addition reaction MoO$_2$Cl$_2$ + Si$_2$H$_6$ → MoO(SiH$_3$O)(SiH$_3$)Cl$_2$ in the gas phase by ωB97X-D3(BJ) => Hirshfeld charge on the Mo in the product 0.77 e, Hirshfeld charge on the Si at the reaction site in the product 0.39 e
the gas-phase addition MoO2Br2 + HCl → MoO(OH)Br2Cl by ωB97X-D3(BJ) => Hirshfeld charge on the Mo in the product 0.82 e